Compound & Symmetry & Case & Method & Remark & Result \\
\hline
rhombohedral NaCaSi4 & R-3m & - & r²SCAN & - & photon-energy span of the hyperbolic band 0.35 eV; CIELAB chroma 7; CIELAB L* 63; a* (CIE 1976 L*a*b*) 2; CIELAB yellow-blue coordinate b* -7; minimum plasma energy over polarizations 2.23 eV \\
hexagonal Sr2IrIn2As3(10-12) slab & P-6m2 & - & r²SCAN & - & surface energy γ 0.8 J m-2 \\
cubic Ba3Rh2F12 & Pn-3m & element: F & an NMR calculation (GIPAW in r2SCAN-L) & - & fluorine-19 nuclear magnetic shielding span 485 ppm \\
cubic PbHg3Ti4O12 & Im-3 & - & DD-r2SCANH with spin-orbit coupling & - & minimum direct energy gap less the fundamental gap with the dielectric-dependent hybrid DD-r²SCANH 0.00 eV \\
triclinic Ir2Te5 & P-1 & gap: HSE06 & Meep, on r2SCAN+rVV10 & - & reticle-induced offset in best focus between two pitches 7.5 nm; contrast for dense lines and spaces on the mask 94.8 % \\
tetragonal YRuGeH & P4/nmm & - & r²SCAN & - & charge-current spin polarization Pj (majority spin positive) 0.00 %; smallest principal plasma frequency 1.68 eV; largest plasma energy ħω_p along any direction 3.23 eV; product of bulk resistivity and electron mean free path 23.4 10⁻¹⁶ Ω m²; ρλ figure of merit along the optimum axis 17.8 10⁻¹⁶ Ω m²; ρ × λ (worst-case axis) 63.9 10⁻¹⁶ Ω m² \\
hexagonal W2ReC3(11-22) slab & P-6m2 & - & r²SCAN & - & workfunction 4.5 eV \\
orthorhombic Zr3CuO & Cmcm & - & isotropic Eliashberg theory in r2SCAN & - & r2SCAN-based isotropic Migdal–Eliashberg critical temperature corrected for spin-orbit interaction where applicable 4.4 K \\
orthorhombic VMn2Co3Ge2P & Amm2 & - & r²SCAN & - & largest atom-resolved magnetic moment 3.49 μB; Js 1.15 T; modulus of the electron spin polarization P(EF) 16 %; energy of the lowest non-ferromagnetic order relative to the ferromagnetic state 40 meV per magnetic atom \\
monoclinic Ca3Mg2Al4Si4P2 & C2/m & - & r²SCAN & - & volumetric mass density 2.35 g cm⁻³; ΔE vs. competing phases 12 meV per atom; E_coh 3.91 eV atom⁻¹; total DOS at the Fermi energy 0.01 per eV per atom \\
Nd2Zn6SnGe2 & Amm2 & - & r²SCAN & - & shear modulus μ 50 GPa; Young's modulus 124 GPa \\
tetragonal YCu4Si3 & P4/mmm & - & r²SCAN & - & volumetric mass density 5.96 g cm⁻³; ΔE vs. competing phases 38 meV per atom; E_coh 4.59 eV atom⁻¹; total DOS at the Fermi energy 0.29 per eV per atom \\
Ti6Fe7 & R-3 & - & r²SCAN & - & volumetric mass density 6.85 g cm⁻³; ΔE vs. competing phases 38 meV per atom; E_coh 4.86 eV atom⁻¹; total DOS at the Fermi energy 0.25 per eV per atom \\
triclinic Mg5Al6O14 & P-1 & - & r²SCAN & - & shear modulus μ 113 GPa; Young's modulus 282 GPa \\
cubic Sc2NiAl & Fm-3m & - & r²SCAN & - & net spin moment 0.0 Bohr magnetons per atom \\
cubic osmium monosilicide (OsSi) & P2_13 & - & a learned potential, Reuss's bound at 300 K, on a structure that the potential relaxed and DFT didn't & - & MLFF Reuss bound on the bulk modulus at room temperature 230.0 GPa \\
trigonal Mg3In2GaAs3Se3 & P3m1 & - & HSE & - & theoretical VBM–CBM gap 0.4 eV \\
orthorhombic RuAl4 & Cmmm & - & r²SCAN & - & theoretical VBM–CBM gap 0.0 eV \\
CsSc2TaO6 & R-3 & - & r²SCAN & - & volumetric mass density 4.54 g cm⁻³; ΔE vs. competing phases 59 meV per atom; E_coh 6.67 eV atom⁻¹ \\
rhombohedral Cu4CoTa3O12 & R3 & - & r2SCAN+U & - & V/N 11 Å^3/atom \\
rhombohedral Cd6InSb4I3(11-20) slab & R3 & - & r2SCAN+rVV10 & - & surface energy γ 0.3 J m-2 \\
rhombohedral rubidium niobate (RbNbO3) & R3m & ISPIN = 1 & r2SCAN+rVV10 & - & shear modulus μ 35.2 GPa; Young's modulus 95.3 GPa \\
Cu2Se & P43212 & - & r2SCAN+rVV10 & - & bulk elastic modulus 90 GPa \\
sulvanite-type copper tantalum selenide(310) slab & P-43m & - & r2SCAN+rVV10 & may be polar & surface energy γ 0.8 J m-2 \\